With PBEsol on HSE06 geometries, we obtain for an As dangling bond (backed by two Ga and one As) (charge -1; 0.7 Å into the GaAs from the interface; nearest its centre are As at 0.0 Å, As at 2.5 Å and Ga at 2.5 Å) in a stack of Al₂O₃ on GaAs(001) with As termination (remark: atoms' shifts narrowly missed their lab check; one small model of the interface) a defect-induced initial-state As 3d CLS of a single atom at 0.0 Å from the centre of the defect of -0.69 eV, a defect-induced initial-state As 3d CLS of a single atom at 2.5 Å from the centre of the defect of -0.36 eV, a defect-induced initial-state Ga 2p CLS of a single atom at 2.5 Å from the centre of the defect of -0.29 eV, a defect-induced initial-state Ga 2p CLS of a single atom at 2.6 Å from the centre of the defect of -0.28 eV, a defect-induced initial-state Al 2p CLS of a single atom at 2.8 Å from the centre of the defect of -0.25 eV and a defect-induced initial-state O 1s CLS of a single atom at 3.1 Å from the centre of the defect of -0.63 eV.